Calculated properties

[transition-state theory on ωB97M-V//r2SCAN+rVV10] amorphous Al2O3 surface bearing 7.2 OH groups per nm², reaction C6H15OSi* + H2 → C6H16OSi + H* at a full inhibitor layer of butyl(dimethylamino)dimethylsilane (bound by SiMe2(nBu)(NMe2) + H* → SiC6H15* + C2H7N; 2.7 per nm²), A = 1.11 nm², P = 10 Pa (remark: r2SCAN+rVV10 missed its lab check on layers' densities and losses; one patch of a glass that a learned potential made; the slab has a lower form): log10 of the net rate per site in s⁻¹, ignoring competing reactions (150 °C) = -20.4, log10 of the net rate per site in s⁻¹, ignoring competing reactions (250 °C) = -16.1, log10 of the net rate per site in s⁻¹, ignoring competing reactions (350 °C) = -13.1, log10 of the net rate per site in s⁻¹, ignoring competing reactions (450 °C) = -10.9
[transition-state theory on r2SCAN+rVV10] bare Co(0001), reaction CoCp2 → Co(C5H5)* + C5H5* (CoCp2 = bis(cyclopentadienyl)cobalt) at a full inhibitor layer of aniline (bound by aniline → C6H6N* + ½ H2; 2.0 per nm²), less one molecule per cell,, 1.47 nm² cell, gas at 10 Pa (remark: not checked against measurements; from a constrained structure, not a true saddle; the top may be a constrained point on the way into the layer; with estimated vibrations): log10 of the net rate per site in s⁻¹, ignoring competing reactions (150 °C) = 3.7, log10 of the net rate per site in s⁻¹, ignoring competing reactions (250 °C) = 2.9, log10 of the net rate per site in s⁻¹, ignoring competing reactions (350 °C) = 2.4
[transition-state theory on HSE06-D3(BJ)//r2SCAN+rVV10] rutile SnO2(110) terminated by 4.7 terminal and 4.7 bridging OH groups per nm², reaction O-[C3H9Si]* + MoCl5 → O-MoCl4* + [C3H9Si]Cl at a full inhibitor layer of (dimethylamino)trimethylsilane (bound by SiMe3(NMe2) + H* → SiC3H9* + C2H7N; 2.3 per nm²), A = 1.29 nm², P = 10 Pa (remark: not checked against measurements; from a constrained structure, not a true saddle; sensitive to the slab's thickness; the final products' energy is unknown; with estimated vibrations): log10 of the net rate per site in s⁻¹, ignoring competing reactions (250 °C) = -23.6, log10 of the net rate per site in s⁻¹, ignoring competing reactions (400 °C) = -18.5, log10 of the net rate per site in s⁻¹, ignoring competing reactions (550 °C) = -15.1
[transition-state theory on r2SCAN+rVV10] bare Cu(111), reaction [C4H9S]* + Ru(chd)(CO)3 → [C4H9S]Ru(chd)(CO)2* + CO (Ru(chd)(CO)3 = tricarbonyl(1,3-cyclohexadiene)ruthenium) at a full inhibitor layer of butanethiol (bound by BuSH → C4H9S* + ½ H2; 6.1 per nm²), less one molecule per cell,, 1.48 nm² cell, gas at 10 Pa (remark: not checked against measurements; from a constrained structure, not a true saddle; the final products' energy is unknown; with estimated vibrations): log10 of the net rate per site in s⁻¹, ignoring competing reactions (150 °C) = -32.5, log10 of the net rate per site in s⁻¹, ignoring competing reactions (250 °C) = -26.6, log10 of the net rate per site in s⁻¹, ignoring competing reactions (350 °C) = -22.6